At the vdW-DF-cx level, the neutral H interstitial (H_i) in In4Ir2Y3 (P-6) (27-atom cell, from the pure elements) (remark: doubtful: it includes the strain energy of another functional's geometry) shows a defect formation enthalpy ΔH_f of -0.4 eV.
According to vdW-DF-C09, a (110) surface slab of Ga4Ca3Si2 (about 8 Å thick (on the ordered crystal's own axes), with Sr for the outermost Ca) has an E_vac − E_F of 3.3 eV.
At the r2SCAN+SOC level, the (010) SnCaBa surface (Pnma) (7.9 Å film) (remark: doubtful: it includes the strain energy of another functional's geometry) shows an E_surf of 0.7 J/m².
At the HSEsol level, the neutral N interstitial (N_i) in ordered NbS0.5Se1.5 (P-6m2) (36-atom cell) shows a DOS within ~0.4 eV of E_F of 0.496 states/eV per atom.
At the HSE06 level, the (110) CuPd2V surface (P4/mmm) (3.8 Å film) shows a DOS within ~0.2 eV of E_F of 0.451 states/eV per atom, a spin polarization near the Fermi level of 26.77 % and a maximum spin magnetic moment on a single atom of 2.400 μ_B.
According to WC, a neutral vacancy on the Pb sublattice (VPb) in a sheet of Pb2CaBr6 (27-atom cell) has a valence band maximum below the vacuum level of 6.8 eV.
According to SCAN+rVV10, AlB2PAs2 (Imm2) has a calculated width of the largest electronic gap close to E_F of 0.941 eV and a calculated E_LUMO − E_HOMO of 0.941 eV.
According to r2SCAN+SOC, the (100) layered perovskite TiSr2O4 surface (5.8 Å film) has an E_surf of 1.2 J/m².
At the r2SCAN+SOC level, the (101) AgY4La surface (P4/mmm) (10.4 Å film) shows an E_surf of 1.1 J/m².
At the vdW-DF-C09 level, Pd6Sr2BSi (R-3m) shows a DOS within ~0.4 eV of E_F of 0.407 states/eV per atom.
At the HSE06 level, BeMg3C4N8 (I222) shows a calculated energy band gap of 5.1 eV.
At the LDA level, a (100) surface slab of Ni8Nb (about 11 Å thick ({110} on the underlying cubic axes), with Pd for the outermost Ni) (remark: doubtful) shows an E_vac − E_F of 5.0 eV.
At the r2SCAN level, ordered Ga0.25Al0.75P0.25As0.75 (P3m1) shows a lattice parameter a of 3.969 Å and a unit-cell parameter c of 13.05 Å.
According to r2SCAN, Zn2ZrSc (Fm-3m) has a DOS within ~0.2 eV of E_F of 0.830 states/eV per atom and an avg. Fermi velocity v_F of 2.713 10⁵ m/s.
At the HSE06 level, AlCr4GeC2 (P-6m2) shows a calculated energy band gap of 0.0 eV.
According to PBEsol, a neutral vacancy on the Hf sublattice (VHf) in Fe9ZrHf2 (R-3m) (36-atom cell) has an average outward breathing displacement of the defect's nearest neighbours of -0.032 Å and a maximum atomic displacement in the host lattice of 0.202 Å.